Crystal & Symmetry & System & Functional & Remark & Result \\
\hline
monoclinic CdHgZnS$_{3}$ & C2 & - & r2SCAN & - & average distance d$_{avg}$ from Cd to the 4 nearest atoms 2.656 angstrom \\
tetragonal Cs$_{2}$InBr$_{5}$ & P4/mmm & - & B3LYP & - & VRH shear modulus G 3.19 GPa; aggregate Young's modulus Y (VRH) 8.40 GPa; elastic stiffness constant C$_{11}$ 13.51 GPa; elastic stiffness constant C$_{12}$ 1.18 GPa; elastic stiffness constant C$_{13}$ 3.97 GPa; elastic stiffness constant C$_{33}$ 28.68 GPa \\
trirutile Ta$_{2}$VO$_{6}$ & - & Se$_{\mathrm{O}}$ center (site 2 of 2), sublattice concentration 1/24 & HSE06 & not the ground state & theoretical max. energy gap near E$_{F}$ 1.396 eV; theoretical occupied-unoccupied gap 1.396 eV; total magnetization of the cell 12 Bohr magnetons; maximum local spin moment 2.402 Bohr magnetons \\
Mg2GeO4 & Pbam & (010) surface, 13.5 Å film & HISS & - & CBM depth below vacuum 2.13 eV \\